Calculated properties

A Zn atom (bonded to 4 O; 3.95 Å from the defect) at an O vacancy (charge 0; the missing O was bonded to 2 In and 2 Zn; nearest metals Zn at 1.7 Å, In at 1.9 Å, In at 2.1 Å, Zn at 2.6 Å and Zn at 3.2 Å) in melt-quenched amorphous InGaZnO4 (quench rate 270 K/ps) was studied in DFT (r2SCAN) (remark: not checked against measurements; a learned potential made the glass; with the core hole its sign may differ), where its initial-state Zn 1s binding-energy shift (relative to its element's mean in the defect-free film) equals 0.20 eV and its initial-state Zn 1s binding-energy shift (relative to the same atom without the defect) equals 0.04 eV.